Simulation summary

Q: What does PBEsol give for Ca2LaSr (P4/mmm)?
A: The density of states within about 0.4 eV of the Fermi level is 1.490 states/eV per atom, the shear modulus (Hill average) is 11.19 GPa, the Young's modulus (Hill average) is 28.25 GPa and the energy of mixing from SrCa and CaLa in the Pm-3m structure is 29.73 meV/atom.

Task: estimate the PBEsol result for O6SnSr2Ti (I4/m).
Answer: volume 12.5 Å³/atom